[r²SCAN] GdInF6 (space group No. 225): mean Bader charge (Gd) = 2.39 e, mean Bader charge (In) = 2.25 e, mean Bader charge (F) = -0.77 e
[r²SCAN] K2Cu2NpS4 (space group No. 12): mean Bader charge (K) = 0.82 e, mean Bader charge (Cu) = 0.47 e, mean Bader charge (Np) = 1.97 e, mean Bader charge (S) = -1.13 e